Calculated properties

Calculations on the initial complex of MoO2(C2H5)Cl with Zn(C2H5)2 on the gas-phase ligand-exchange pathway to MoO2(C2H5)2 + Zn(C2H5)Cl (singlet) with ωB97X-D3(BJ) yield a Mo-Cl distance (bond that the reaction breaks) of 2.26 Å, a Mo-Cl Mayer bond order (bond that the reaction breaks) of 1.01, a Zn-C distance (bond that the reaction breaks) of 1.97 Å, a Zn-C Mayer bond order (bond that the reaction breaks) of 0.95, a Mo-C distance (bond that the reaction forms) of 3.67 Å and a Mo-C Mayer bond order (bond that the reaction forms) of 0.00.

Calculations on the B–Ti complex (BSi–TiHf) in hafnon (HfO4Si) (in its lowest form at each charge) with DFT-HSE06 (remark: the pair may not be bound; the supercell may bias an open shell's anisotropy; its two charges lie on unlike sites or axes; not checked against measurements) yield a transition level above the valence band top at a hydrostatic volume change of -1.5% (-1/-2) of 4.425 eV, a transition level above the valence band top at a hydrostatic volume change of +1.5% (-1/-2) of 4.184 eV, a transition level above the valence band top at -2% biaxial strain in the (001) plane (-1/-2) of 4.624 eV, a transition level above the valence band top at +2% biaxial strain in the (001) plane (-1/-2) of 3.999 eV, a transition level above the valence band top at -1% strain under uniaxial stress along [100] in the most favourable orientation (-1/-2) of 4.373 eV and a transition level above the valence band top at +1% strain under uniaxial stress along [100] in the most favourable orientation (-1/-2) of 4.220 eV.

Calculations on an O atom (bonded to 2 In, 1 Ga and 1 Zn; 3.53 Å from the defect) at interstitial H (charge -1; as a hydroxyl; nearest metals Ga at 2.4 Å, Ga at 2.8 Å, Zn at 2.8 Å, In at 2.9 Å and In at 3.1 Å) in amorphous In-Ga-Zn oxide (In:Ga:Zn = 2:3:1) with LAK on r2SCAN geometries (remark: such values missed their lab check; a learned potential made the glass; it may ionize in a larger cell; metals trap two of the electrons, and in HSE06 such forms are almost never as stable as charge +1; includes a lasting rearrangement of the glass) yield a quadrupole coupling C_Q of ¹⁷O of 3.26 MHz.

With ωB97M-V//PBE0-D3(BJ), we obtain for the gas-phase reaction WCl5(NHMe2) → WCl5 + HNMe2 (remark: this method missed its lab check; spin-orbit coupling is treated only roughly) a Gibbs energy of reaction at 700 K and 1 bar of 7 kJ/mol.

With DFT-r2SCAN, we obtain for Au on Sn's site in rutile SnO2 (space group P42/mnm) (net spin 1 μB at charge 0 and 2 μB at charge -1) (remark: the spin is unsure; one charge would lose its carrier to a band; such energies were too low in their lab check) a vertical photoionization energy (electron release from charge -1) of 0.82 eV and a vertical emission energy if radiative (hole capture at charge -1) of 0.96 eV.

Calculations on the dissociation step *CH3NC(CH3)(O)NCH3 → *CH3NC(CH3)O + *CH3N on the (111) facet of Cu with r2SCAN+rVV10//rev-vdW-DF2 (remark: not checked against measurements) yield a reaction energy (each species adsorbed separately) of -1.45 eV.

Calculations on a Zn atom (bonded to 5 O at 1.91 to 2.49 Å) in amorphous In-Ga-Zn oxide (In:Ga:Zn = 3:1:1) (defect-free, quenched sample 8) with LAK on r2SCAN geometries (remark: such values missed their lab check; a learned potential made the glass) yield a quadrupole coupling C_Q of ⁶⁷Zn of -18.6 MHz.

With DFT-r2SCAN, we obtain for Y diffusion via vacancies in cubic Mo3Si (space group Pm-3n) (on Mo's site, paired with a vacancy of Mo) (remark: not checked against measurements) a solute-vacancy binding energy (positive if they attract) of 1.79 eV.

With DFT-r2SCAN, we obtain for an O atom (bonded to 3 Ga; 3.01 Å from the defect) at an O vacancy holding one H (charge +1; as H on metal; the missing O was bonded to 3 In and 1 Ga; nearest metals Ga at 1.9 Å, In at 2.3 Å, In at 2.6 Å, In at 2.7 Å and Ga at 3.6 Å) in a-InGaO (In:Ga = 1:1) (remark: such values missed their lab check; a learned potential made the glass) a quadrupole coupling C_Q of ¹⁷O of 6.98 MHz and a field-gradient asymmetry η of 0.18.

Calculations on Re replacing Cd (ReCd) in zinc-blende CdS (space group F-43m) with r2SCAN with HSE06 band edges yield a zero phonon line (electron capture at charge +2) of 1.06 eV, a relaxation energy (electron capture at charge +2) of 0.26 eV, a mean phonon energy (electron capture at charge +2) of 26 meV, a lower bound on the Huang Rhys factor (electron capture at charge +2) of 9.8, a classical barrier to nonradiative capture (electron capture at charge +2) of 0.62 eV and an emission width at 300 K (electron capture at charge +2) of 0.28 eV.

With transition-state theory on rev-vdW-DF2//r2SCAN+rVV10, we obtain for the etch step (*O)2SiF2 + HF(g) + HF(g) → (*O)SiF3 + *OH + HF(g) (HF breaking the Si-O back bond, with a second HF as the proton's relay; once the site has reacted with 2 HF) on α-quartz SiO2(0001), fully dehydroxylated, Si–O–Si bridged (1.44 nm² cell) (remark: r2SCAN+rVV10 missed its lab check on barriers) a log10 of the rate constant of crossing the barrier in s⁻¹ (from the adsorbed state, 25 °C) of 0.6, a log10 of the rate constant of crossing the barrier in s⁻¹ (from the adsorbed state, 250 °C) of 5.2 and a log10 of the rate constant of crossing the barrier in s⁻¹ (from the adsorbed state, 600 °C) of 7.5.

With DD-PBE0 on HSE06 geometries, we obtain for Cd replacing Si (CdSi) in 4H-CSi (4H polytype, charge -1, spin 1/2, on the hexagonal site of Si, about C1 symmetry, nucleus: C with 4 Si at 1.87 to 1.89 Å, 2.87 Å from the atom with the most spin, mean of 2 alike) an isotropic ¹³C hyperfine coupling a of 8.55 MHz, an axial ¹³C hyperfine coupling b (A∥ = a + 2b) of 3.61 MHz and a net spin on the atom (in its Voronoi cell) of 0.032 electrons.

Calculations on Al–Cl bond scission on Al-terminated Ni2Al3(10-11) (*Al(N(CH3)2)Cl2 → *Al(N(CH3)2)Cl + *Cl) with optB88-vdW//rev-vdW-DF2 (remark: this method puts whole depositions too far uphill) yield a reaction energy (each species adsorbed separately) of 0.10 eV.

With DFT-HSE06, we obtain for a Si vacancy with added 2 H near the interface of Si4O5N2 on Si(001) (1.0 Å into the Si from interface 1) (remark: one site in one model; includes a wider rearrangement of the stack; not checked against measurements) a binding energy (positive if bound) relative to 2 separate atoms of interstitial H 5.5 Å into the Si (Fermi level at the VBM of Si) of 2.91 eV, a binding energy (positive if bound) relative to 2 separate atoms of interstitial H 5.5 Å into the Si (Fermi level at mid-gap of Si) of 4.43 eV and a binding energy (positive if bound) relative to 2 separate atoms of interstitial H 5.5 Å into the Si (Fermi level at the CBM of Si) of 4.38 eV.

With DFT-r2SCAN, we obtain for C interstitial near the interface of SiO2 on the (0001) and (000-1) faces of 4H-SiC, model 3 (4.9 Å into the amorphous SiO2 from interface 1, the Si face, (0001), of 4H-SiC against SiO2, bonded to 1 O + 1 Si at charge +2, bonded to 1 O + 2 Si at charge -1) (remark: one site in one model; a metastable level in HSE06; includes a wider rearrangement of the stack; the defect moves or rebonds away from this site; not converged with the cell's size; its depth differs with its charge; the same calculation in HSE06 missed its lab check) a transition level above valence band of 4H-SiC (+2/+1) of 0.09 eV.

Calculations on the reaction Ru(cod)(CO)2* → Ru(CO)2* + cod* on Ru(0001) (cod: 1,5-cyclooctadiene) with harmonic transition-state theory on r2SCAN+rVV10//rev-vdW-DF2 (remark: the same calculation in rev-vdW-DF2 missed its lab check on barriers; a ligand is bound by another atom than usual; a much lower path may exist; DFT didn't follow the whole path; the saddle is mainly another motion than the bond's breaking) yield a log10 of the backward rate constant in s⁻¹ (300 °C, per site at unit coverages) of -4.5.